Simulation summary

Rh3In2Ga (Cmmm); r2SCAN meta-GGA; mean imaginary part of the interband dielectric function from 800 to 2500 nm: 20
ordered Hf₀.₅Zr₂.₅Al (Pbam); r2SCAN meta-GGA; ε″ (interband, 0.5 eV): 72; ε″ (interband, 0.75 eV): 62; ε″ (interband, 1 eV): 51; ε″ (interband, 1.25 eV): 39; ε″ (interband, 1.5 eV): 32; ε″ (interband, 2 eV): 22
lanthanum palladium boride (La₂Pd₆B) (P3̄m1); r2SCAN meta-GGA; reflectivity for light of wavelength 450 nm: 46 %; reflectivity for light of wavelength 550 nm: 51 %; reflectivity for light of wavelength 633 nm: 46 %; reflectivity for light of wavelength 650 nm: 45 %
NaLiMnCl4 (Imma); HSE06 hybrid DFT; calculated lowest direct bandgap: 5.28 eV
La3Ni4Ge4 (Immm); r2SCAN meta-GGA; ε″ (interband, 3 eV): 11; ε″ (interband, 5 eV): 9.2
C₉H₉Br₂CuN₂ (C2/m); r2SCAN+rVV10; compression modulus: 16 GPa
Tl2InSe3 (C2/c); r2SCAN+rVV10; CIELAB lightness: 69; CIELAB a* (+ red, − green): 2; CIE 1976 b* coordinate: 5; chroma C*: 6
ScPt₂Cu intermetallic (I4/mmm); r2SCAN meta-GGA; calculated energy band gap: 0.0 eV
TaCu₃Te₃S (R3m); r2SCAN+rVV10; C11: 85.7 GPa; C12: 28.3 GPa; C13: 20.1 GPa; C33: 63.0 GPa; C44: 24.2 GPa; C14: 1.2 GPa
Ce₂SiCl₂ (R3̄m); r2SCAN+rVV10; electron effective mass in the ab plane: 0.37 mₑ; electron mass parallel to the c-axis: 2.7 mₑ
Rb3FeF6 (Fm-3m); r2SCAN + SOC; MAE per unit volume: -0.034 MJ/m³; magnetic anisotropy ΔE: -0.040 meV per magnetic atom
RuZnSbO₆ (P4₂nm); r2SCAN meta-GGA; volume: 11 A^3/atom
Y₃CoZn intermetallic (P1̄); r2SCAN meta-GGA; C45: -3.8 GPa; C46: 0.6 GPa; C56: -2.4 GPa
Nb₂AuAl₃ intermetallic (P6₃/mmc); r2SCAN meta-GGA; Fermi-level DOS including spin-orbit effects: 0.29 per eV per atom
TiP₃O₉ (Cc); r2SCAN+U; electron effective mass at 10° from the normal to the bc plane: 3.4 mₑ; effective electron mass at 10° to the c direction: 8.6 mₑ; b-axis electron effective mass: 18 mₑ
PuN₃O₆ (R3m); r2SCAN+U; formation energy from the elements: -1.0 eV per atom